Formula; System; Theory; Remark; Segregation energy relative to a substitutional site in bulk Rh (negative = favorable segregation) [eV]
tungsten at the Σ7 (321)[-111] symmetric tilt grain boundary in fcc rhodium; solute at the most compressed Rh site of the GB, 1 atom per 0.81 nm²; r2SCAN; this method missed its lab check; -0.01
Ni at the Rh(111)/α-quartz SiO2(0001) coincidence interface with O-terminated SiO2; substituting for Rh 1.4 Å from the interface plane, towards the SiO2, one solute atom per 0.81 nm², matched at 13:4 surface cells, rotated by 13.9°, SiO2 strained by -1.5% and -1.5%; r2SCAN; "not checked against measurements; an idealized interface, with no sites tried inside the SiO2"; -1.14